Computed values

Calculations on a bilayer of GaSe-type GaInS2 (S-Ga-In-S from the bottom) on ZrS2 in AbC AbbA stacking (stacking listed bottom to top, anions in uppercase, layers strained to a common in-plane lattice constant) with optB86b-vdW (remark: not checked against measurements) yield a calculated electronic band gap of 0.87 eV.

Calculations on an antiparallel bilayer of GaSe-type AlSe on PtSe2 in AbC AccA stacking (sites lettered from the bottom, anions in capitals, strained to a common lattice) with optB86b-vdW (remark: not checked against measurements) yield a calculated electronic band gap of 1.19 eV.

Calculations on polar orthorhombic Hf$_{0.5}$Zr$_{0.5}$O$_{2}$ (space group 29) with cation-site Ba at 3.12% and compensating O vacancies on 1.56% of the O sublattice ((111) layer, +1% biaxial strain, one quasi-random Zr$_{16}$Hf$_{15}$BaO$_{63}$ structure, lowest polarization-inversion path found with no constraint on the path, 32 formula units) with HSE06 on r2SCAN+rVV10 geometries (remark: the saddle is unconfirmed) yield a calculated electronic band gap (at the transition state) of 5.69 eV.

With HSE06 on r2SCAN+rVV10 geometries, we obtain for rock-salt MgO with 4 Zn for Mg in 16 formula units (one quasi-random cell, stress-free, space group Fmm2) (remark: not checked against measurements) a calculated electronic band gap of 5.05 eV.

With HSE06 on r2SCAN+rVV10 geometries, we obtain for wurtzite GaN with 16.7% Mg and 16.7% Ge on the cation sublattice (zero external stress, single Ga$_{32}$Mg$_{8}$Ge$_{8}$N$_{48}$ SQS cell, concerted ferroelectric switching via layered hexagonal geometry) a calculated electronic band gap (at the transition state) of 2.26 eV.

With DFT (LDA), we obtain for layered hexagonal (held flat) AlN with Mg on 25% of the cation sites and Ge on 25% of the cation sites (stress-free, one quasi-random Al24Mg12Ge12N48 cell) (remark: the same calculation in HSE06 missed its lab check) a calculated electronic band gap (counting any defect levels) of 1.00 eV.

Calculations on Cr-doped antipolar orthorhombic Pbca Hf$_{0.5}$Zr$_{0.5}$O$_{2}$ with 18.8% Cr on the cation sites and 4.69% charge-compensating O vacancies on the O sites (fully relaxed, single Hf$_{13}$Zr$_{13}$Cr$_{6}$O$_{61}$ SQS) with HSE06 on r2SCAN+rVV10 geometries (remark: not checked against measurements) yield a calculated electronic band gap (counting any defect levels) of 3.28 eV.

With HSE06 on r2SCAN+rVV10 geometries, we obtain for AbBcA BaCcB-stacked bilayer In$_{2}$S$_{3}$ (α-In$_{2}$Se$_{3}$ structure) with the tetrahedral sides facing outward (-2% in-plane biaxial strain, sites labeled bottom to top, uppercase for anions and lowercase for cations) (remark: not checked against measurements; a layer's own planes slip at some shifts, so it may keep its form only by symmetry) a calculated electronic band gap of 2.00 eV.

Calculations on hexagonal wurtzite Zn$_{0.67}$Mg$_{0.33}$O with 8.33% anion-site Se doping (unstressed, one Zn$_{32}$Mg$_{16}$O$_{44}$Se$_{4}$ SQS, +P to −P along the lowest unconstrained path located, 48 f.u. switched) with HSE06 on r2SCAN+rVV10 geometries yield a calculated electronic band gap (at the transition state) of 2.80 eV.

With HSE06 on r2SCAN+rVV10 geometries, we obtain for a bilayer of α-In2Se3-type Al2Se3 (fourfold side up) on α-In2Se3-type Al2Se3 (fourfold side down) in AbBcA BcAaB stacking (stacking written from the bottom layer up, anion sites capitalized) (remark: not checked against measurements) a calculated electronic band gap of 2.32 eV.

With HSE06 on r2SCAN+rVV10 geometries, we obtain for wurtzite GaN with Zn on 37.5% of the cation sites and W on 12.5% of the cation sites (stress-free, one quasi-random Ga24Zn18W6N48 cell, lowest unconstrained path found for polarization reversal in 48 formula units) (remark: a structure has almost no gap, so the k-mesh may be too coarse) a calculated electronic band gap (at the transition state) of 0.78 eV.

Calculations on wurtzite ZnO with Be on 25% of the cation sites ((0001) film at -1% biaxial strain, one quasi-random Zn36Be12O48 cell, uniform polarization reversal through the layered hexagonal structure) with HSE06 on r2SCAN+rVV10 geometries yield a calculated electronic band gap (at the transition state) of 3.44 eV.

Calculations on wurtzite GaN with 8.33% Mg and 8.33% Si on the cation sublattice ((0001)-oriented film at +2% biaxial strain, single Ga$_{40}$Mg$_{4}$Si$_{4}$N$_{48}$ special quasirandom structure) with HSE06 on r2SCAN+rVV10 geometries (remark: this method missed its lab check) yield a calculated electronic band gap (counting any defect levels) of 3.01 eV.

With HSE06 on r2SCAN+rVV10 geometries, we obtain for polar orthorhombic (Pca21) HfO$_{2}$ with Si on 3.12% of the cation sites and Ti on 3.12% of the cation sites (unstressed, one Hf$_{30}$SiTiO$_{64}$ SQS, +P to −P along the lowest unconstrained path located, 32 f.u. switched) a calculated electronic band gap (at the transition state) of 5.05 eV.

With PBEsol with spin-orbit coupling, we obtain for an AlGaS$_{2}$Se monolayer of the α-In$_{2}$Se$_{3}$ structure type, stacked S-Al-Se-Ga-S upward from the bottom (geometry optimized from a polar guess, CN 4 metal at the bottom and CN 6 metal at the top) (remark: not checked against measurements; another form is lower than the polar one) a calculated electronic band gap of 0.79 eV.

With HSE06 on r2SCAN+rVV10 geometries, we obtain for polar orthorhombic Hf$_{0.5}$Zr$_{0.5}$O$_{2}$ (space group 29) with cation-site Mg at 3.12% and compensating O vacancies on 1.56% of the O sublattice ((001) film, +3% biaxial strain, Zr$_{16}$Hf$_{15}$MgO$_{63}$ SQS cell, homogeneous polarization switching with polar and spacer layers interchanged) a calculated electronic band gap (at the transition state) of 5.21 eV.